When the (110) face of full-Heusler Co₂FeGe (4.0 Å thick) is calculated with GGA-PBEsol, the E_surf is 2.0 J/m^2.
We ran RPBE on the (100) face of VO₂(R) (11.3 Å thick) (remark: doubtful: it includes the strain energy of another functional's geometry) and found that its E_surf is 0.3 J/m^2.
When the (101) surface of LaNi2As2 in I4/mmm (11.4 Å film) is calculated with PET-OMat-S (machine-learned potential), the E_surf is 0.8 J/m^2.
When the (100) face of ordered Ta₀.₄Nb₀.₆N in C2, monoclinic (10.3 Å thick) is calculated with GGA-PBE, the E_surf is 3.0 J/m^2.
We ran GGA-PBE on the (112̄0) face of W₂NbCN₂ in P6̄m2, hexagonal (5.8 Å thick) (remark: doubtful: it includes the strain energy of another functional's geometry) and found that its E_surf is 3.0 J/m^2.
When the (101̄0) face of CuTa in R3̄m, rhombohedral (4.0 Å thick) is calculated with GGA-PBEsol, the E_surf is 2.2 J/m^2.
When the (112̄0) face of Si₃C in P3m1, trigonal (3.4 Å thick) is calculated with GGA-PBEsol (remark: doubtful: it includes the strain energy of another functional's geometry), the E_surf is 0.7 J/m^2.
When the (110) surface of C11b Cr2Al in I4/mmm (8.4 Å film) is calculated with LDA (remark: doubtful: it includes the strain energy of another functional's geometry), the E_surf is 2.6 J/m^2.
When the (001) face of ordered CoGe₀.₅Si₀.₅ in P2₁, monoclinic (9.0 Å thick) is calculated with LAK (remark: doubtful: it includes the strain energy of another functional's geometry), the E_surf is 1.7 J/m^2.
We ran r²SCAN on the (001) face of SnTe₂ in Pa3̄, cubic (14.9 Å thick) (remark: doubtful: it includes the strain energy of another functional's geometry) and found that its E_surf is 0.1 J/m^2.
When the (11-20) surface of MnTe in P63/mmc (6.3 Å film) is calculated with PET-OMat-S (machine-learned potential) (remark: not the ground state), the E_surf is 0.5 J/m^2.
When the (001) surface of rock-salt HfN in Fm-3m (6.7 Å film) is calculated with LDA (remark: doubtful: it includes the strain energy of another functional's geometry), the E_surf is 1.9 J/m^2.
When the (100) surface of HfNi2Si2 in I4/mmm (3.7 Å film) is calculated with GGA-PBEsol, the E_surf is 2.3 J/m^2.
When the (101̄0) face of 2H-ZnSe (10.5 Å thick) is calculated with GGA-PBE, the E_surf is 0.3 J/m^2. In the lab, ZnSe (F-43m) shows a surface energy of 0.6 J/m² ((110) face, fracture energy, fracture experiments).
When the (001) face of Ni₃Pd₂ in C2/m, monoclinic (10.9 Å thick) is calculated with GGA-PBEsol (remark: doubtful: it includes the strain energy of another functional's geometry), the E_surf is 2.4 J/m^2.
When the (111) face of cubic SrF₂ in Fm3̄m, cubic (16.6 Å thick) is calculated with WC (remark: doubtful: it includes the strain energy of another functional's geometry), the E_surf is 0.4 J/m^2. Measurements on it find a surface energy of 0.356 J/m² (single crystal, (111) face, cleavage).
When the (110) face of Na₂ClF in P4/mmm, tetragonal (10.6 Å thick) is calculated with SevenNet-0 (machine-learned potential), the E_surf is 0.1 J/m^2.
We ran PET-OMat-S (machine-learned potential) on the (11-20) surface of NiAg in P-6m2 (6.8 Å film) and found that its E_surf is 1.1 J/m^2.
When the (112̄0) face of GaInNSb in P3m1, trigonal (7.7 Å thick) is calculated with LDA (remark: doubtful: it includes the strain energy of another functional's geometry), the E_surf is 0.3 J/m^2.
We ran GGA-PBE on the (101̄0) face of MnCo in R3̄m, rhombohedral (5.6 Å thick) (remark: doubtful: it includes the strain energy of another functional's geometry) and found that its E_surf is 3.2 J/m^2.
We ran GGA-PBE on the (100) face of ordered Si₁.₅Ge₀.₅C in Imm2, orthorhombic (6.5 Å thick) and found that its E_surf is 1.4 J/m^2.
When the (11-20) surface of AgAl in R-3m (7.4 Å film) is calculated with r2SCAN+SOC (remark: doubtful: it includes the strain energy of another functional's geometry), the E_surf is 0.9 J/m^2.
When the (010) face of WTaC₂ in C2/m, monoclinic (4.7 Å thick) is calculated with PET-MAD-S 1.6 (machine-learned potential), the E_surf is 3.2 J/m^2.
When the (11-20) surface of Ba2OS in P3m1 (6.9 Å film) is calculated with PET-OMAD-S (machine-learned potential), the E_surf is 0.2 J/m^2.
When the (010) face of Cd₂MgC₃N₆ in C2/m, monoclinic (5.2 Å thick) is calculated with LDA (remark: doubtful: it includes the strain energy of another functional's geometry), the E_surf is 0.7 J/m^2.
We ran RPBE on the (110) face of Ru₂NbTi in P4/mmm, tetragonal (8.6 Å thick) (remark: doubtful: it includes the strain energy of another functional's geometry) and found that its E_surf is 2.1 J/m^2.
When the (0001) face of C40 TaSi₂ (4.4 Å thick) is calculated with GGA-PBE (remark: doubtful: it includes the strain energy of another functional's geometry), the E_surf is 2.2 J/m^2.
When the (112̄0) face of AlGa₂As₃ in P3m1, trigonal (8.0 Å thick) is calculated with PBE+D3 (remark: doubtful: it includes the strain energy of another functional's geometry), the E_surf is 0.8 J/m^2.
When the (112̄0) face of LaLu in P6̄m2, hexagonal (10.6 Å thick) is calculated with GGA-PBEsol, the E_surf is 1.0 J/m^2.
When the (311) surface of Rh in Fm-3m (3.4 Å film) is calculated with MEAM (force field), the E_surf is 2.7 J/m^2.
When the (001) surface of MgCuAs in P4/nmm (6.3 Å film) is calculated with LDA (remark: doubtful: it includes the strain energy of another functional's geometry), the E_surf is 0.8 J/m^2.
When the (100) face of AlGa₂AsSb₂ in I4̄m2, tetragonal (10.7 Å thick) is calculated with GGA-PBEsol, the E_surf is 0.4 J/m^2.